According to r²SCAN on HSE06 geometries, Cr replacing Ga in IGZO (InGaZnO4) (P2/m) (Ga and Zn ordered in rows, charge 0, spin 3/2, about Cs symmetry, nucleus: Cr with 5 O at 1.90 to 2.04 Å, part of the defect and with the most spin) (remark: transition-metal guests' couplings missed their lab check; the orbital term is left out, and may be large; in a test radical the isotropic part was over 25% off the all-electron value) has an isotropic component of the chromium-53 hyperfine tensor of 26.1 MHz and an anisotropic hyperfine constant b of ⁵³Cr (A∥ = a + 2b) of 1.66 MHz. At the DD-PBE0 on HSE06 geometries level, a substitutional Cr dopant in diamond cubic silicon (charge 0, spin 1, about Td symmetry, nucleus: Cr with 4 Si at 2.44 to 2.45 Å, part of the defect and with the most spin) (remark: transition-metal guests' couplings missed their lab check; may be spin-contaminated; the orbital term is left out, and may be large) shows an isotropic component of the chromium-53 hyperfine tensor of 9.13 MHz and an anisotropic hyperfine constant b of ⁵³Cr (A∥ = a + 2b) of 0.00 MHz. At the r²SCAN on HSE06 geometries level, Cr on Al's site in α-Al2O3 (R-3c) (charge 0, spin 3/2, about C3 symmetry, nucleus: Cr with 6 O at 1.94 to 1.99 Å, part of the defect and with the most spin) (remark: transition-metal guests' couplings missed their lab check; the orbital term is left out, and may be large; in a test radical the isotropic part was over 25% off the all-electron value) shows an isotropic component of the chromium-53 hyperfine tensor of 27.3 MHz and an anisotropic hyperfine constant b of ⁵³Cr (A∥ = a + 2b) of -0.22 MHz. At the r²SCAN on HSE06 geometries level, Cr on Si's site in α-quartz SiO2 (P3221) (charge -2, spin 2, about C2 symmetry, nucleus: Cr with 4 O at 1.97 to 1.98 Å, part of the defect and with the most spin) (remark: transition-metal guests' couplings missed their lab check; the orbital term is left out, and may be large; in a test radical the isotropic part was over 25% off the all-electron value) shows an isotropic component of the chromium-53 hyperfine tensor of 15.0 MHz and an anisotropic hyperfine constant b of ⁵³Cr (A∥ = a + 2b) of -4.63 MHz. According to PBEsol on HSE06 geometries, Cr replacing Si in beta-silicon nitride (charge -1, spin 3/2, about Cs symmetry, nucleus: Cr with 4 N at 1.89 to 1.91 Å, part of the defect and with the most spin) (remark: transition-metal guests' couplings missed their lab check; the orbital term is left out, and may be large) has an isotropic component of the chromium-53 hyperfine tensor of 19.9 MHz and an anisotropic hyperfine constant b of ⁵³Cr (A∥ = a + 2b) of 5.76 MHz. At the PBEsol on HSE06 geometries level, Cr replacing Hf in m-hafnium oxide (charge +2, spin 1, about C1 symmetry, nucleus: Cr with 6 O at 1.65 to 2.18 Å, part of the defect and with the most spin) (remark: transition-metal guests' couplings missed their lab check; a lower, rearranged state exists; not a gapped ground state in this method; the orbital term is left out, and may be large) shows an isotropic component of the chromium-53 hyperfine tensor of 14.1 MHz and an anisotropic hyperfine constant b of ⁵³Cr (A∥ = a + 2b) of 12.8 MHz. At the r²SCAN on HSE06 geometries level, Cr replacing Ga in hexagonal gallium nitride (charge 0, spin 3/2, about C1 symmetry, nucleus: Cr with 4 N at 1.95 to 1.99 Å, part of the defect and with the most spin) (remark: transition-metal guests' couplings missed their lab check; the orbital term is left out, and may be large; in a test radical the isotropic part was over 25% off the all-electron value) shows an isotropic component of the chromium-53 hyperfine tensor of 17.0 MHz and an anisotropic hyperfine constant b of ⁵³Cr (A∥ = a + 2b) of 4.14 MHz. At the DD-PBE0 on HSE06 geometries level, Cr on Zn's site in wurtzite ZnO (P63mc) (charge +2, spin 1, about C3v symmetry, nucleus: Cr with 4 O at 1.78 to 1.79 Å, part of the defect and with the most spin) (remark: transition-metal guests' couplings missed their lab check; the orbital term is left out, and may be large) shows an isotropic component of the chromium-53 hyperfine tensor of 23.0 MHz and an anisotropic hyperfine constant b of ⁵³Cr (A∥ = a + 2b) of -1.51 MHz.